Calculations on holes in LaGaOSe2 in Pca21 with r²SCAN + spin-orbit coupling yield a (PF/τ)_max (300 K, abs(S) ≥ 100 μV/K) of 2.8 ×10¹⁰ W/(m K² s) and a (PF/τ)_max (600 K, abs(S) ≥ 100 μV/K) of 11 ×10¹⁰ W/(m K² s). Calculations on electrons in SnS2 in R-3m with r²SCAN + spin-orbit coupling yield a largest ratio of power factor to scattering time at 300 K of 15 ×10¹⁰ W/(m K² s), a largest ratio of power factor to scattering time at 600 K of 42 ×10¹⁰ W/(m K² s) and a largest ratio of power factor to scattering time at 900 K of 70 ×10¹⁰ W/(m K² s). Calculations on holes in BaLaAuS3 in Cmcm with HSE06 + spin-orbit coupling yield a largest ratio of power factor to scattering time at 300 K of 6.7 ×10¹⁰ W/(m K² s), a largest ratio of power factor to scattering time at 600 K of 19 ×10¹⁰ W/(m K² s) and a largest ratio of power factor to scattering time at 900 K of 30 ×10¹⁰ W/(m K² s). With HSE06 + spin-orbit coupling, we obtain for holes in chalcopyrite ZnSiAs2 in I-42d a largest ratio of power factor to scattering time at 300 K of 8.8 ×10¹⁰ W/(m K² s), a largest ratio of power factor to scattering time at 600 K of 32 ×10¹⁰ W/(m K² s) and a largest ratio of power factor to scattering time at 900 K of 62 ×10¹⁰ W/(m K² s).